[rev-vdW-DF2] reaction HI* → H* + I* on Mo(110) precovered with 1.1 PhMe per nm², lateral cell area: 1.75 nm²: I-H bond length in the transition state (breaking bond) = 1.83 angstrom, ν_imag of the transition state (magnitude, slab frozen) = 140 cm⁻¹, Bader charge on the adsorbate in the transition state (net) = -0.28 e, ZPE(TS) − ZPE(reactant state) = -0.04 eV